Calculations on the reaction N2O* → N2* + O* on Ru(0001) precovered with 1.9 (MeCp) per nm² (1.59 nm² cell) with optB88-vdW//rev-vdW-DF2 (remark: the same calculation in rev-vdW-DF2 missed its lab check on clean surfaces' barriers; the clean surface's value is doubtful; the clean surface's cell may differ in width) yield an E$_{TS}$(covered) − E$_{TS}$(clean), both relative to the gas phase of -0.11 eV.
Calculations on the reaction Rh(acac)(cod)* → Rh(acac)* + cod* on Rh(111) precovered with 10.2 H per nm² (1.57 nm² cell, acac: acetylacetonate, cod: 1,5-cyclooctadiene) with RPBE//rev-vdW-DF2 (remark: the clean surface's value is doubtful; only an estimate, as no saddle converged) yield an E$_{TS}$(covered) − E$_{TS}$(clean), both relative to the gas phase of -0.26 eV.
With r2SCAN+rVV10//rev-vdW-DF2, we obtain for the elementary step CH$_3$OH* → CH$_2$OH* + H* on EtCp-covered Ir(211) (1.6 EtCp nm⁻²) (in-plane cell area 1.82 nm²) (remark: the same calculation in rev-vdW-DF2 missed its lab check on clean surfaces' barriers; the barrier may be too high, as the path starts above the reactants' lowest state; the clean surface's cell may differ in width) an E$_{TS}$(covered) − E$_{TS}$(clean), both relative to the gas phase of 0.24 eV.
With RPBE//rev-vdW-DF2, we obtain for the loss of one O atom from adsorbed MoOF$_4$ to the Mo(110) surface, leaving MoF$_4$* and O*, at a CH$_3$ precoverage of 7.1 per nm² (in-plane cell area 1.12 nm²) (remark: the layer rearranges into a higher form than its reference, and a lower one may exist) an E$_{TS}$(covered) − E$_{TS}$(clean), both relative to the gas phase of 2.88 eV.